DFT results

Task: estimate the r2SCAN result for Na_Ni in a-Ni₅₀Zr₅₀ (site-averaged) (remark: not checked against measurements; a learned potential made the glass; only 1 site gave a value; sites were chosen for an easy hop of the host's atom).
Answer: binding energy with an adjacent nickel vacancy, positive when binding is favorable 0.19 eV and vacancy-mediated migration barrier into an adjacent Ni vacancy 0.12 eV

Q: What does RPBE on r2SCAN geometries give for La_Ni in a-Ni₅₀Ta₅₀ (site-averaged) (remark: not checked against measurements; a learned potential made the glass; some hops differ from the host atom's; only 1 site gave a value; sites were chosen for an easy hop of the host's atom)?
A: The binding energy with an adjacent nickel vacancy, positive when binding is favorable is 0.46 eV.

Task: estimate the PBEsol on r2SCAN geometries result for W_Ni in a-Ni₅₅W₄₅ (site-averaged) (remark: not checked against measurements; a learned potential made the glass; only 2 sites gave a value; sites were chosen for an easy hop of the host's atom).
Answer: binding energy with an adjacent nickel vacancy, positive when binding is favorable -0.03 eV